{"formula": "AgCo", "sg": "P-6m2", "xc": "GGA-PBEsol", "net spin moment [μB/atom]": 0.84}
{"formula": "Al2FeIr", "sg": "Fm-3m", "case": "(110)-oriented surface, 6.2 Å thin film", "xc": "GGA-PBEsol", "net spin moment [μB/atom]": 0.48}
{"formula": "manganese phosphide (MnP)", "case": "(100) thin film, t ≈ 8 Å, outermost P atoms replaced with Te", "xc": "LDA", "net spin moment [μB/atom]": 0.84}
{"formula": "L12 Pt3V", "case": "(111)-oriented surface, 13.6 Å thin film", "xc": "GGA-PBE", "net spin moment [μB/atom]": 0.26}
{"formula": "Fe3Ni2", "sg": "Immm", "case": "(001) surface, 13.1 Å film", "xc": "LDA", "net spin moment [μB/atom]": 1.71}
{"formula": "B2 cobalt monosilicide", "case": "(110)-oriented surface, 5.8 Å thin film", "xc": "GGA-PBEsol", "net spin moment [μB/atom]": 0.02}
{"formula": "CrN2Ti", "sg": "P4/mmm", "case": "(110)-oriented surface, 6.2 Å thin film", "xc": "HSE", "net spin moment [μB/atom]": 0.77}
{"formula": "FeNi2", "sg": "P2/m", "case": "(001)-oriented surface, 18.1 Å thin film", "xc": "GGA-PBEsol", "net spin moment [μB/atom]": 1.35}
{"formula": "AuCo", "sg": "P4/mmm", "case": "(110)-oriented surface, 5.9 Å thin film", "xc": "GGA-PBE", "net spin moment [μB/atom]": 0.97}
{"formula": "inverse Heusler AlCoMn2", "case": "(110)-oriented surface, 4.0 Å thin film", "xc": "GGA-PBEsol", "net spin moment [μB/atom]": 2.12}
{"formula": "L12 Fe3Ni", "sg": "Pm-3m", "case": "(111) surface, 8.3 Å film", "xc": "WC", "net spin moment [μB/atom]": 2.15}
{"formula": "FeNiB", "sg": "Ima2", "xc": "LDA", "net spin moment [μB/atom]": 0.76}